Simulation summary

r2SCAN meta-GGA predicts that YCuOSe [P4/nmm] has a maximum phonon frequency of 600 1/cm, a frequency of the highest longitudinal optical (LO) mode at the Γ point of 581 1/cm, a mean vibrational frequency of 210 1/cm, a ΘD from the first moment of the phonon DOS of 403 K, a largest gap in the phonon spectrum of 73 1/cm and a vibrational zero-point energy of 39.1 meV/atom. r2SCAN meta-GGA gives InLa2SbO7 [Imma, orthorhombic] a maximum phonon frequency of 729 1/cm, a mean vibrational frequency of 321 1/cm, a ΘD from the first moment of the phonon DOS of 615 K, a largest gap in the phonon spectrum of 31 1/cm, a vibrational zero-point energy of 59.7 meV/atom and a specific heat at constant volume at 298 K of 0.350 J g⁻¹ K⁻¹. r2SCAN meta-GGA gives Mg3Se2S [Immm, orthorhombic] a maximum phonon frequency of 355 1/cm, a frequency of the highest longitudinal optical (LO) mode at the Γ point of 355 1/cm, a mean vibrational frequency of 185 1/cm, a ΘD from the first moment of the phonon DOS of 355 K, a largest gap in the phonon spectrum of 0 1/cm and a vibrational zero-point energy of 34.4 meV/atom. r²SCAN+rVV10 predicts that MgSn3Se4 [R-3m] (remark: may be too low, without LO-TO splitting) has a maximum phonon frequency of 256 1/cm. r²SCAN+rVV10 predicts that SmNaSe2 [R-3m, rhombohedral] has a maximum phonon frequency of 219 1/cm, a frequency of the highest longitudinal optical (LO) mode at the Γ point of 219 1/cm, a mean vibrational frequency of 129 1/cm, a ΘD from the first moment of the phonon DOS of 248 K, a largest gap in the phonon spectrum of 0 1/cm and a vibrational zero-point energy of 24.0 meV/atom. r²SCAN+rVV10 predicts that (NH4)2SrFe(CN)6·2H2O [C2/c, monoclinic] has a maximum phonon frequency of 3746 1/cm, a mean vibrational frequency of 1008 1/cm, a ΘD from the first moment of the phonon DOS of 1933 K, a largest gap in the phonon spectrum of 1039 1/cm, a vibrational zero-point energy of 187.4 meV/atom and a specific heat at constant volume at 298 K of 1.10 J g⁻¹ K⁻¹. r²SCAN+U predicts that CoAs2O6 [P-31m] has a maximum phonon frequency of 781 1/cm, a frequency of the highest longitudinal optical (LO) mode at the Γ point of 759 1/cm, a mean vibrational frequency of 444 1/cm, a ΘD from the first moment of the phonon DOS of 851 K, a largest gap in the phonon spectrum of 0 1/cm and a vibrational zero-point energy of 82.5 meV/atom. r2SCAN meta-GGA gives Sr3BaO4 [Cmmm, orthorhombic] a maximum phonon frequency of 456 1/cm, a frequency of the highest longitudinal optical (LO) mode at the Γ point of 456 1/cm, a mean vibrational frequency of 203 1/cm, a ΘD from the first moment of the phonon DOS of 390 K, a largest gap in the phonon spectrum of 0 1/cm and a vibrational zero-point energy of 37.8 meV/atom.